DFT results

| formula | symmetry | method | remark | ω_max(Γ) [1/cm] |
|---|---|---|---|---|
| PbSrZr2O6 | P4mm | SevenNet-0 (machine-learned potential) | without LO-TO splitting | 746 |
| ordered Ge0.9Si0.1 | R3m | GFN1-xTB (tight binding) | without LO-TO splitting | 312 |